- double perovskite Mn2FeSbO6: r2SCAN+U cV(298 K) 0.509 J g⁻¹ K⁻¹
- Ac4O2S3F2 (P-3m1), at 600 K: r2SCAN phonon thermal conductivity in the a direction inside one 100 nm grain 2.1 W/m·K, b-axis lattice thermal conductivity of a single 100 nm grain 2.1 W/m·K, single-grain lattice thermal conductivity κl (c axis, 100 nm grain) 0.91 W/m·K
- LuBiO2 (R-3m): r2SCAN + SOC (remark: The undoped crystal's own electrons and holes change the coefficient by 10 μV/K or more up to 10²¹ per cm³ at 300 K, up to 10²¹ at 600 K and up to 10²¹ at 900 K, and the second set's often at heavier doping and lower temperature too. Those values, of which some even have their sign reversed, hang on the overlap, and on giving electrons and holes the same relaxation time. r2SCAN can close a real gap. HSE06 gives these bands no gap) Seebeck coefficient S of the undoped material at 300 K -3 uV/K, Seebeck coefficient S of the undoped material at 600 K -2 uV/K, Seebeck coefficient S of the undoped material at 900 K -2 uV/K
- MgRhF6 (P312): r2SCAN and HSE06 (remark: signs depend on the cell's orientation) piezoelectric stress coefficient e14 -0.36 C/m2, piezoelectric stress coefficient e22 0.14 C/m2
- Mg3Si9B36C (R3m): r2SCAN avg. on-site spring constant k of Mg 31 N/m, avg. on-site spring constant k of Si 284 N/m, avg. on-site spring constant k of B 339 N/m, avg. on-site spring constant k of C 483 N/m
- YMn2Ge2 (I4/mmm): r2SCAN ΔVZP/V_static 0.51 % of volume, 300 K volume 18.35 A^3/atom, density ρ at T = 300 K 6.23 g/cc, static bulk modulus 84 GPa, K(T = 0 K) 83 GPa, K(T = 300 K) 80 GPa; vs measured: density 6.63 g/cm³ (ThCr2Si2 type, powder, 293 K, from lattice constants, neutron diffraction)
- Sr5NbN5 (Pbcm), evaluated at temperature T = 600 K: r2SCAN frequency below which phonons contribute 50% of κL 48 cm^-1, frequency below which phonons contribute 90% of κL 148 cm^-1
- RbDy2Cl7 (Pnma): r2SCAN+rVV10 maximum phonon frequency 282 cm^-1, highest longitudinal-optic mode frequency at the Brillouin zone centre 282 cm^-1, average phonon wavenumber 151 cm^-1, Debye temperature from the mean phonon frequency 289 K, largest phonon band gap 0 cm^-1, zero-point energy 28.0 meV/atom